HSE06 on r2SCAN+rVV10 geometries gives the 180° domain wall on (100) in polar orthorhombic (Pca21) ZrO2 (tetragonal pattern unchanged across the wall, polar layers lined up, nonpolar axes a and b strained by 0% and +1.5%, respectively) (remark: not checked against measurements) a calculated band gap (of a single domain, on the supercell's k-mesh) of 5.5 eV, a calculated band gap (with the walls, on the supercell's k-mesh) of 5.4 eV, a valence band edge relative to a single domain's of 0.01 eV and a conduction band edge relative to a single domain's of -0.09 eV.